Calculated properties

formula, space group, system, method, remark, electron affinity [eV], experimental value
tetragonal InAl₂As₂Sb, No. 119, "(100) slab, 8.5 Å thick", DFT-LDA, -, 4.1, -
B-tantalum pentoxide, -, "(001) slab, 8.0 Å thick", SG4, -, 5.2, Ta2O5 (phase not stated): electron affinity 3.3 eV
trigonal Nb₃TeI₇, No. 156, "freestanding sheet, 2 monolayers", DFT-LDA, doubtful, 4.4, -
triclinic HgPF₆Br, No. 1, "freestanding sheet, 2 monolayers", HSE12+SOC, doubtful, 9.8, -
orthorhombic Cs₂PdBi₂, No. 63, "(010) slab, 15.1 Å thick", HSE12, -, 1.6, -
orthorhombic HgNO₃I, No. 62, "freestanding sheet, 2 monolayers", HSE06+D3, -, 3.9, -
Bi3GaO6, P21/c, "(001) surface, 12.2 Å film", HISS+SOC, "doubtful: the cells may differ in a second way, such as a distortion that only some of them made, so their differences needn't come from the stated change", 2.6, -
Rb2MgHF3, Immm, "(100) surface, 4.0 Å film", MS0, -, 0.5, -
half-Heusler ScNiBi, -, "(110) slab, 10.9 Å thick", HSE06 hybrid DFT, -, 3.5, -
monoclinic Rb₂SnZn₂Te₄, No. 12, "(010) slab, 6.7 Å thick", r2SCAN meta-GGA, -, 1.9, -
orthorhombic H₂MnOCl₂, No. 62, "(100) slab, 4.4 Å thick", r2SCAN meta-GGA, -, 2.8, -
monoclinic BaSrCrO₄, No. 11, "(010) slab, 8.7 Å thick", r2SCAN meta-GGA, -, 2.4, -
rhombohedral ordered In₀.₅Ga₀.₅P, No. 166, "(112̄0) slab, 8.0 Å thick", DFT (PBEsol), -, 4.1, -
rhombohedral InSbTe₂, No. 160, "(112̄0) slab, 8.6 Å thick", MGGAC, -, 4.1, -
NpSeO5, P21/m, "sheet, 2 layers", HSE06+D3(BJ), doubtful: the result may owe much to the strain of another method's geometry, 4.6, -
orthorhombic CoPTe, No. 29, "(010) slab, 5.8 Å thick", TM, -, 4.4, -
MoO2, Fm-3m, "(311) surface, 8.9 Å film", r2SCAN+SOC, -, 4.0, -
trigonal RaCd₂P₂, No. 164, "(112̄0) slab, 8.8 Å thick", BEEF-vdW, -, 3.4, -
tetragonal SrGaAlS₄, No. 125, "(101) slab, 9.2 Å thick", rev-vdW-DF2, doubtful: the cell isn't fully relaxed, 3.9, -
BaZnOS, Pca21, "(110) surface, 10.2 Å film", r2SCAN meta-GGA, -, 1.8, -
Hf3TiS2Se6, C2, "sheet, 1 layer", r2SCAN+D3(BJ), -, 5.3, -
rhombohedral magnesium iodide, No. 166, "freestanding sheet, number of layers: 1", r2SCAN+rVV10, -, 2.5, -
trigonal CsTlZn₂Sb₂, No. 164, "(112̄0) slab, 9.0 Å thick", HISS, -, 2.8, -
rhombohedral cesium hexafluoroaurate, No. 148, "(112̄0) slab, 4.0 Å thick", r2SCAN+SOC, -, 6.1, -